α-cristobalite SiO2(101) with a single-silanol density of 4.9 nm⁻², reaction O-AlCl2* + N2H4 → O-AlCl(NHNH2)* + HCl (co-reactant's ligand exchange; following O-H* + AlCl3 → O-AlCl2* + HCl; the grafted Al is bonded to one O and one OH of the surface), A_cell = 1.63 nm² by HSE06-D3(BJ)//r²SCAN+rVV10 → theoretical E_gap (thin slab, incl. surface states, before reaction) 7.32 eV, ε_HOMO of the starting slab relative to the vacuum level -9.05 eV, position of the initial slab's lowest empty electronic state relative to E_vac -1.73 eV, theoretical thin-slab band gap including surface states after the reaction and removal of any gaseous product 5.00 eV, vacuum-referenced highest occupied level of the reacted slab once any volatile product has desorbed -6.33 eV, slab LUMO energy relative to vacuum after the reaction step (any gaseous product removed) -1.33 eV